{"formula": "hexagonal La2O3", "sg": "P-3m1, trigonal", "case": "neutral La_i defect, 30-atom supercell, La-rich conditions", "xc": "DFT-PBEsol", "defect formation enthalpy ΔHf [eV]": 4.7}
{"formula": "zinc-blende ZnSe", "sg": "F-43m, cubic", "case": "neutral V_Zn defect, 32-atom supercell, Se-rich conditions", "xc": "DFT-PBEsol", "defect formation enthalpy ΔHf [eV]": 1.9}
{"formula": "Si5C3", "sg": "P-43m", "case": "neutral C interstitial, 32-atom cell, C-rich", "xc": "DFT-PBEsol", "defect formation enthalpy ΔHf [eV]": 2.1}
{"formula": "AlSb", "sg": "F-43m", "case": "neutral Sb vacancy, 32-atom cell, Sb-rich", "xc": "DFT (LDA)", "remark": "doubtful: it includes the strain energy of another functional's geometry", "defect formation enthalpy ΔHf [eV]": 4.2}
{"formula": "PtCuAsS2", "sg": "Cmc21, orthorhombic", "case": "neutral V_S defect (next to 1 As, 2 Cu and 1 Pt), relative to the pure elements, supercell of 30 atoms", "xc": "DFT-r2SCAN", "defect formation enthalpy ΔHf [eV]": 2.1}
{"formula": "NbWS2Se2", "sg": "P-6m2, hexagonal", "case": "neutral S_Se defect, relative to the pure elements, supercell of 24 atoms", "xc": "DFT-PBE", "remark": "doubtful: it includes the strain energy of another functional's geometry", "defect formation enthalpy ΔHf [eV]": -0.6}
{"formula": "GeSi3C4", "sg": "P3m1, trigonal", "case": "neutral V_Ge defect, relative to the pure elements, supercell of 32 atoms", "xc": "DFT-PBEsol", "remark": "doubtful: it includes the strain energy of another functional's geometry", "defect formation enthalpy ΔHf [eV]": 6.2}
{"formula": "3C-SiC", "sg": "F-43m, cubic", "case": "neutral H_i defect, 54-atom supercell, C-rich conditions", "xc": "DFT-PBE", "defect formation enthalpy ΔHf [eV]": 2.6}
{"formula": "D03-ordered Fe3Al", "case": "neutral V_Fe defect (next to 8 Fe), 32-atom supercell, Al-rich conditions", "xc": "DFT-PBE", "defect formation enthalpy ΔHf [eV]": 1.6}
{"formula": "LiSbTe2", "sg": "P-3m1, trigonal", "case": "neutral V_Te defect, relative to the pure elements, supercell of 36 atoms", "xc": "rev-vdW-DF2", "remark": "doubtful", "defect formation enthalpy ΔHf [eV]": 1.7}
{"formula": "HfC", "sg": "I4/mmm, tetragonal", "case": "neutral V_Hf defect, in-plane strain: +1% biaxial, plane: (001), cell size: 32 atoms, μ_Hf at the Hf-rich limit", "xc": "DFT-PBEsol", "defect formation enthalpy ΔHf [eV]": 9.5}
{"formula": "wulfenite (PbMoO4)", "sg": "I41/a, tetragonal", "case": "neutral V_O defect, relative to the pure elements, supercell of 24 atoms", "xc": "DFT-PBEsol", "defect formation enthalpy ΔHf [eV]": 5.2}
{"formula": "AgO", "sg": "P42/mmc, tetragonal", "case": "neutral C_i defect, 32-atom supercell, O-rich conditions", "xc": "MACE-MPA-0 (machine-learned potential)", "defect formation enthalpy ΔHf [eV]": 0.1}
{"formula": "BaSrZrGeO6", "sg": "F-43m, cubic", "case": "neutral Sr_Ba defect, relative to the pure elements, supercell of 40 atoms", "xc": "MACE-MPA-0+D3(BJ) (machine-learned potential)", "defect formation enthalpy ΔHf [eV]": -0.4}
{"formula": "Sn3SiGe4", "sg": "Cm", "case": "neutral Sn-on-Si antisite, under -0.5% of biaxial strain in the (11-20) plane (on the ordered crystal's own axes), 32-atom cell, from the pure elements", "xc": "SevenNet-0 (machine-learned potential)", "defect formation enthalpy ΔHf [eV]": -0.1}
{"formula": "titanite (CaTiSiO5)", "sg": "C2/c, monoclinic", "case": "neutral V_Ca defect, relative to the pure elements, supercell of 32 atoms", "xc": "DFT-PBE", "remark": "doubtful: it includes the strain energy of another functional's geometry", "defect formation enthalpy ΔHf [eV]": 9.7}
{"formula": "WGeSi", "sg": "Fmm2, orthorhombic", "case": "neutral Ge_Si defect (next to 3 Ge, 2 Si and 5 W), relative to the pure elements, supercell of 27 atoms", "xc": "PET-OMat-S (machine-learned potential)", "defect formation enthalpy ΔHf [eV]": 0.6}
{"formula": "WMoSe2Te2", "sg": "P-6m2, hexagonal", "case": "neutral Mo_Te defect, relative to the pure elements, supercell of 24 atoms", "xc": "DFT (LDA)", "remark": "doubtful: it includes the strain energy of another functional's geometry", "defect formation enthalpy ΔHf [eV]": 4.4}
{"formula": "AlB2-type NbB2", "sg": "P6/mmm", "case": "neutral B vacancy, 24-atom cell, Nb-rich", "xc": "PET-OMAD-S (machine-learned potential)", "defect formation enthalpy ΔHf [eV]": -0.3}
{"formula": "Hf2Zr2C3N", "sg": "R-3m, rhombohedral", "case": "neutral O_i defect, relative to the pure elements, supercell of 32 atoms", "xc": "DFT-r2SCAN", "defect formation enthalpy ΔHf [eV]": 0.9}
{"formula": "SnBiSbSe4", "sg": "R3m, rhombohedral", "case": "neutral Sn_Bi defect, relative to the pure elements, supercell of 28 atoms", "xc": "DFT (LDA)", "defect formation enthalpy ΔHf [eV]": 0.0}
{"formula": "Cd2MgZnS3Te", "sg": "Pm, monoclinic", "case": "neutral V_Cd defect (next to 3 S and 1 Te), relative to the pure elements, supercell of 32 atoms", "xc": "PET-OMat-S (machine-learned potential)", "defect formation enthalpy ΔHf [eV]": 3.1}
{"formula": "ZnSiO3", "sg": "C2/m, monoclinic", "case": "neutral Zn_Si defect, relative to the pure elements, supercell of 30 atoms", "xc": "MACE-MPA-0 (machine-learned potential)", "defect formation enthalpy ΔHf [eV]": 7.1}
{"formula": "NaLiAg6", "sg": "C2/m, monoclinic", "case": "neutral V_Na defect, relative to the pure elements, supercell of 32 atoms", "xc": "PET-OMAD-S (machine-learned potential)", "defect formation enthalpy ΔHf [eV]": 0.8}
{"formula": "Sb2As2Se3Te3", "sg": "Cm", "case": "neutral Te vacancy (site 2 of 3), 30-atom cell, from the pure elements", "xc": "PET-OMAD-S+D3(BJ) (machine-learned potential)", "defect formation enthalpy ΔHf [eV]": 1.3}
{"formula": "beta-Zr2N2S", "case": "neutral N_S defect, relative to the pure elements, supercell of 30 atoms", "xc": "DFT-PBEsol", "defect formation enthalpy ΔHf [eV]": 3.9}
{"formula": "ZrSn2GeO8", "sg": "I-4, tetragonal", "case": "neutral V_Sn defect (4-fold site), relative to the pure elements, supercell of 24 atoms", "xc": "MACE-MPA-0+D3(BJ) (machine-learned potential)", "defect formation enthalpy ΔHf [eV]": 10.6}
{"formula": "Li2TaNbO6", "sg": "R3", "case": "neutral Ta vacancy, 40-atom cell, from the pure elements", "xc": "LAK", "remark": "doubtful: it includes the strain energy of another functional's geometry", "defect formation enthalpy ΔHf [eV]": 18.9}
{"formula": "TaMo2CrN4", "sg": "P3m1, trigonal", "case": "neutral Ta_Cr defect, relative to the pure elements, supercell of 32 atoms", "xc": "AM05", "remark": "doubtful: it includes the strain energy of another functional's geometry", "defect formation enthalpy ΔHf [eV]": -0.9}
{"formula": "TiMoS2Se2", "sg": "P-6m2", "case": "neutral Se vacancy, 24-atom cell, from the pure elements", "xc": "DFT-r2SCAN", "remark": "doubtful: it includes the strain energy of another functional's geometry", "defect formation enthalpy ΔHf [eV]": 3.0}
{"formula": "Ti2P", "sg": "P-62m, hexagonal", "case": "neutral V_P defect (site 2 of 2), 27-atom supercell, P-rich conditions", "xc": "PET-MAD-S 1.6 (machine-learned potential)", "defect formation enthalpy ΔHf [eV]": 3.9}
{"formula": "CdS", "sg": "I-4m2, tetragonal", "case": "neutral Li_i defect, in-plane strain: -0.5% biaxial, plane: (001), cell size: 32 atoms, μ_S at the S-rich limit", "xc": "DFT-r2SCAN", "remark": "doubtful: it includes the strain energy of another functional's geometry", "defect formation enthalpy ΔHf [eV]": -0.5}